- InMg$_{2}$Ca (#59): r2SCAN width of the energy range where the principal components of Re ε differ in sign 0.00 eV, average imaginary part of the interband relative permittivity (800–2500 nm) 38